DFT results

Zn3Sn3As2P4 (space group Cm) by r2SCAN meta-GGA → D_calc 4.87 g cm⁻³, decomposition energy (negative if stable) 54 meV atom⁻¹, E_coh per atom 3.01 eV/atom
Cs3TeI (space group #62) by DFT (PBE) → D_calc 3.74 g cm⁻³, decomposition energy (negative if stable) 34 meV atom⁻¹, E_coh per atom 2.39 eV/atom
CsKAu2 (space group Fm-3m) by r2SCAN+rVV10 → D_calc 7.05 g cm⁻³, decomposition energy (negative if stable) 57 meV atom⁻¹, E_coh per atom 2.57 eV/atom
Li2MnO3 (space group #157) by r2SCAN+U → D_calc 3.63 g cm⁻³; vs expt.: Li2MnO3 (monoclinic, C2/m): density 3.9 g/cm³
ThVB4 (space group Cmmm) by r2SCAN+rVV10 → D_calc 8.23 g cm⁻³, decomposition energy (negative if stable) -2 meV atom⁻¹, E_coh per atom 6.81 eV/atom, density of states at the Fermi level 0.09 per eV per atom
H2SiO (space group #81) by r2SCAN+D4 → D_calc 1.46 g cm⁻³, decomposition energy (negative if stable) 69 meV atom⁻¹
BaP3 (space group P21/c) by r2SCAN+rVV10 → D_calc 3.83 g cm⁻³, decomposition energy (negative if stable) 12 meV atom⁻¹, E_coh per atom 4.05 eV/atom
RbK2Au3As2 (space group #166) by r2SCAN+rVV10 → D_calc 6.89 g cm⁻³, decomposition energy (negative if stable) -14 meV atom⁻¹, E_coh per atom 3.09 eV/atom
Ta2Te3 (space group #12), non-spin-polarized by r2SCAN+rVV10 → D_calc 9.34 g cm⁻³, E_coh per atom 5.26 eV/atom, density of states at the Fermi level 0.318 per eV per atom
CsCoCl4 (space group #88) by r2SCAN+U+rVV10 → D_calc 2.84 g cm⁻³, decomposition energy (negative if stable) 96 meV atom⁻¹
W2FeB2 (space group #127) by r2SCAN meta-GGA → D_calc 14.06 g cm⁻³, decomposition energy (negative if stable) -29 meV atom⁻¹, E_coh per atom 6.97 eV/atom, density of states at the Fermi level 0.35 per eV per atom
Be3GaAsTe3 (space group R3m) by r2SCAN meta-GGA → D_calc 5.07 g cm⁻³, decomposition energy (negative if stable) 9 meV atom⁻¹, E_coh per atom 3.44 eV/atom